With rSCAN, we obtain for Ag₂Cu₃Al₂ (P3m1) (remark: doubtful: the k-mesh, or the interpolation on it, may be too coarse) a density of states N(E) averaged over approximately EF ± 0.4 eV of 0.225 states/eV per atom.